Computed values

At the r2SCANh level, Sr2Ga2O5 (space group Pbca) shows a volume of 14.2 Å³ per atom.